At the DFT (LDA) level, a (11-20)-oriented surface of ZnSiN<sub>2</sub> (zinc silicon nitride) in P3m1 (7.7 Å thick film) shows an ionization potential of 5.5 eV.
At the DFT-PBE level, ordered Hf<sub>0.5</sub>Zr<sub>0.5</sub>O<sub>2</sub>(010) in P2<sub>1</sub>/m (3.6 Å thick film) shows an ionization potential of 6.1 eV.